First-principles data

When an In atom (bonded to 6 O; 2.93 Å from the defect) at interstitial H (charge -1; as a hydroxyl; nearest metals In at 2.3 Å, In at 2.4 Å, In at 2.7 Å, In at 2.9 Å and In at 2.9 Å) in amorphous oxide of In and Ga in the atomic ratio 3:1 is calculated with HSE06 on r²SCAN geometries (remark: such values missed their lab check, which had only other elements; a learned potential made the glass; metals trap two of the electrons, and in HSE06 such forms are almost never as stable as charge +1), the indium-115 quadrupolar coupling C_Q is 241 MHz.

We ran LAK on r²SCAN geometries on an In atom (bonded to 6 O; 3.79 Å from the defect) at interstitial H (charge -1; as a hydroxyl; nearest metals In at 2.5 Å, Ga at 2.7 Å, In at 2.8 Å, In at 2.8 Å and Ga at 2.9 Å) in amorphous oxide of In and Ga in the atomic ratio 2:1 (remark: such values missed their lab check, which had only other elements; a learned potential made the glass; it may ionize in a larger cell; metals trap two of the electrons, and in HSE06 such forms are almost never as stable as charge +1; includes a lasting rearrangement of the glass) and found that its indium-115 quadrupolar coupling C_Q is 168 MHz.

We ran LAK on r²SCAN geometries on an In atom (bonded to 6 O; 3.04 Å from the defect) at an O vacancy holding one H (charge -1; as H on metal; the missing O was bonded to 3 In; nearest metals In at 1.8 Å, In at 2.1 Å, In at 2.7 Å, In at 3.5 Å and In at 3.6 Å) in amorphous oxide of In and Zn in the atomic ratio 2:1 (remark: such values missed their lab check, which had only other elements; a learned potential made the glass; it may ionize in a larger cell; metals trap two of the electrons, and in HSE06 such forms are almost never as stable as charge +1) and found that its indium-115 quadrupolar coupling C_Q is -242 MHz.

When an In atom (bonded to 4 O; 2.79 Å from the defect) at interstitial H (charge -1; as a hydroxyl; nearest metals In at 2.4 Å, In at 2.7 Å, In at 2.8 Å, In at 2.8 Å and Zn at 3.2 Å) in amorphous oxide of In and Zn in the atomic ratio 5:1 is calculated with HSE06 on r²SCAN geometries (remark: such values missed their lab check, which had only other elements; a learned potential made the glass; it may ionize in a larger cell; metals trap two of the electrons, and in HSE06 such forms are almost never as stable as charge +1; includes a lasting rearrangement of the glass), the indium-115 quadrupolar coupling C_Q is 443 MHz.